[r2SCAN+rVV10] Si(100)-(2×1), with one Cl on each dimer atom, etch step (*Ge)SiCl3 + *Ge-Cl → *Ge-*Ge + SiCl4(g) (SiCl4 leaving, with a neighbour's Cl; once the site has reacted with 2 Cl2; Ge in place of three of the site's Si neighbours), 1.18 nm² cell (remark: not checked against measurements; includes the strain of a crowded layer): ΔE of reaction to fully separated products, at the best site located = -1.47 eV
[r2SCAN+rVV10 on rescaled rev-vdW-DF2 geometries] molybdenum substituting for a single rhodium atom 0.8 Å beneath the silicon-terminated (011) surface of RhSi in the MnP structure, axes b < a < c (remark: the same calculation in rev-vdW-DF2 missed its lab check on pure metals): reaction energy ΔE for host + Mo(s) → Mo-substituted host + Rh(s) = 2.45 eV, energy change on moving the impurity to this site from an equivalent site 3.3 Å below the surface = 0.35 eV
[ωB97M-V//ωB97X-D3(BJ)] e + InCl(AsH₃) → Cl + In(AsH₃)+ + 2e (dissociative ionization, gas phase) (remark: not checked against measurements): 0 K thermochemical threshold energy = 9.76 eV
[detailed balance with unit sticking on rev-vdW-DF2] cyclo[CH(SiI3)CHCHCHCH] adsorbed on Ru/Si-terminated CsCl-type RuSi(110) (remark: this method missed its lab check on binding energies): log10 k_des(200 °C) in s⁻¹ = 3.6, log10 k_des(300 °C) in s⁻¹ = 6.4, log10 k_des(400 °C) in s⁻¹ = 8.3
[CCSD(T)//PBE0-D3(BJ)] the gas-phase reaction Si(CH3)3(OC(CH3)(CHC(CH3)(O))) → Hacac + Si(CH2)(CH3)2, Hacac: acetylacetone (enol) (remark: the same calculation in ωB97M-V missed its lab check on main-group barriers): single-step activation enthalpy at 298 K = 304.0 kJ/mol
[r2SCAN ΔSCF] amorphous InGaZnO₄ (a-InGaZnO₄), O atom (neighbours Ga at 1.89 Å (which has 5 O), Zn at 2.11 Å (4 O), In at 2.18 Å (6 O), In at 2.20 Å (6 O)), defect-free, quenched sample 4 (remark: not checked against measurements; a learned potential made the glass): O 1s XPS binding energy shift vs. the mean over O atoms in the defect-free film = -0.39 eV
[B2GP-PLYP-D3(BJ)//ωB97X-D3(BJ)] gas-phase dissociative ionization e⁻ + Ir(hfac)(CO) → Ir(hfac)⁺ + CO + 2 e⁻, hfac: hexafluoroacetylacetonato (remark: not checked against measurements): 0 K thermochemical threshold energy = 11.18 eV
[HISS] β-gallium(III) oxide, Cᵢ defect, net spin 1 μB at charge -1 and 0 μB at charge -2 (remark: such values missed their lab check): E_abs for electron photoemission to the conduction band from q = -2 (vertical) = 2.29 eV